RhAg₄ intermetallic (space group #87) by LDA => calculated band gap 0.00 eV
HgZn3S3Te (space group Cm), +0.75% uniaxial strain along [001] by HSE06+D3(BJ)-ATM => calculated band gap 0.89 eV